{"compound": "Ni3Ga2Sb2", "space_group": "C2/m", "method": "DFT (LDA)", "density of states N(E) averaged over approximately EF ± 0.2 eV [states/eV per atom]": 0.472}
{"compound": "cubic SnNiCuAg", "space_group": "F4̄3m, no. 216", "system": "(110) face, 4.4 Å thick", "method": "DFT-PBE", "average distance from each atom to its closest neighbor [angstrom]": 2.618, "extent of the slab's atomic coordinates along the surface normal [angstrom]": 2.911, "shortest interatomic distance [angstrom]": 2.584}
{"compound": "monoclinic Ga₄Te₂SeS", "space_group": "Pm, no. 6", "system": "nanosheet, 1-layer slab", "method": "PET-OMAD-S+D3(BJ) (machine-learned potential)", "energy of cleavage [J/m2]": 0.47}
{"compound": "tetragonal Hf₂CN", "space_group": "P4/mmm, no. 123", "system": "S(N), S doping level: 12.5%", "method": "DFT-PBE", "density of states N(E) averaged over approximately EF ± 0.4 eV [states/eV per atom]": 0.229}
{"compound": "trigonal AlGa₃As₂Sb₂", "space_group": "P3m1, no. 156", "system": "(112̄0) face, 10.5 Å thick", "method": "PBE+D3", "remark": "doubtful: it includes the strain energy of another functional's geometry", "surface energy γ [J/m2]": 0.60}
{"compound": "monoclinic SnGeO₄", "space_group": "P2₁/c, no. 14", "system": "(001) face, 7.6 Å thick", "method": "DFT (LDA)", "EA [eV]": 6.56}
{"compound": "AuIn2", "space_group": "Fm-3m", "method": "DFT (r2SCAN)", "density of states N(E) averaged over approximately EF ± 0.2 eV [states/eV per atom]": 0.328, "mean Fermi speed [10⁵ m/s]": 12.02}
{"compound": "anatase HfO₂", "space_group": "I4₁/amd, no. 141", "system": "neutral V(O), supercell size: 30 atoms, chemical potential limit: O-rich", "method": "DFT-PBEsol", "remark": "doubtful: it includes the strain energy of another functional's geometry", "formation energy [eV]": 6.84}
{"compound": "In3GaSb4", "space_group": "Cm", "system": "(010) surface, 6.9 Å film", "method": "vdW-DF-cx", "EA [eV]": 4.26}
{"compound": "monoclinic AlGa₃O₆", "space_group": "Cm, no. 8", "system": "neutral V(O) (site 5 of 6), simulation box of 30 atoms", "method": "DFT-PBEsol", "average displacement of first-nearest-neighbor atoms away from the defect site [angstrom]": -0.114, "largest displacement of a host atom [angstrom]": 0.392}
{"compound": "trigonal ZrTiS₂Se₂", "space_group": "P3̄m1, no. 164", "system": "neutral Oᵢ, 24-atom host supercell, chemical potentials taken from the elemental phases", "method": "DFT (LDA)", "remark": "doubtful: it includes the strain energy of another functional's geometry", "formation energy [eV]": 0.17}
{"compound": "triclinic VTiP₄O₁₄", "space_group": "P1, no. 1", "method": "DFT-PBE", "max. atomic spin moment ms [Bohr magnetons]": 0.786}
{"compound": "rhombohedral TaZrSi₂", "space_group": "R3̄m, no. 166", "system": "Hf(Zr), site fraction 1/7", "method": "DFT (r2SCAN)", "a-axis lattice constant [angstrom]": 3.716, "c-axis lattice parameter [angstrom]": 18.22, "avg. dopant–NN distance (6 neighbors) [angstrom]": 2.663, "change in cell volume per atom [%]": -0.226}
{"compound": "rhombohedral Al₂AsSb", "space_group": "R3m, no. 160", "system": "(112̄0) face, 8.5 Å thick", "method": "HSE06@PBE", "theoretical direct band gap [eV]": 1.926}
{"compound": "orthorhombic NbTaO₅", "space_group": "Pmc2₁, no. 26", "system": "neutral Nb(Ta), 28-atom host supercell, chemical potentials taken from the elemental phases", "method": "DFT-PBE", "remark": "doubtful", "formation energy [eV]": 0.43}
{"compound": "rhombohedral GaAlAsBi", "space_group": "R3m, no. 160", "system": "Cd(Ga), site fraction 1/7", "method": "PET-OMAD-S (machine-learned potential)", "energy of substitution [eV]": 0.56}